According to LC-ωPBE-D3(BJ)/SMD//B3LYP-D4 with no outer waters, the aqueous conversion of [Ni(C2H8N2)(OH)(H2O)3]⁺ (octahedral, triplet, ligand bound by 2 amine N) to [Ni(C2H8N2)(OH)(H2O)]⁺ (square planar, singlet, ligand bound by 2 amine N) (balanced by liquid water; ligand, in any protonation state: ethylenediamine) (remark: not checked against measurements) has a standard Gibbs energy change at 25 °C of 9.9 kJ/mol.
According to ωB97M-V with measured sublimation enthalpies and rev-vdW-DF2's formation energy of the solid, the reaction Ni(CH2CHCH2)Cp(g) + Si2H6(g) → NiSi2(s) + 4 C2H2(g) + 4 H2(g) (remark: this method missed its lab check) has a reaction enthalpy at 298 K of 5.18 eV.
According to HSE06 on r2SCAN+rVV10 geometries, Hf0.5Zr0.5O2:Lu,Nb (12.5 and 12.5 cat%, respectively) in the monoclinic P21/c phase (zero stress, one Hf12Zr12Lu4Nb4O64 special quasirandom structure (SQS)) (remark: not checked against measurements) has a highest filled level relative to the polar Pca21 phase's (aligned at the anions) of 0.00 eV and a lowest empty level relative to the polar Pca21 phase's (aligned at the anions) of -0.18 eV.
According to r2SCAN, an O atom (bonded to 1 In, 2 Ga and 1 Zn; 3.88 Å from the defect) at interstitial H (charge +1; as a hydroxyl; nearest metals Ga at 2.5 Å, In at 2.7 Å, In at 2.8 Å, Ga at 3.1 Å and In at 3.1 Å) in InGaZnO4 in the amorphous state (remark: not checked against measurements; a learned potential made the glass; without the cell's charged background, about 0.2 eV higher per unit of positive charge; with the core hole its sign may differ) has an initial-state O 1s binding-energy shift (relative to its element's mean in the defect-free film) of 0.02 eV and an initial-state O 1s binding-energy shift (relative to the same atom without the defect) of 0.09 eV.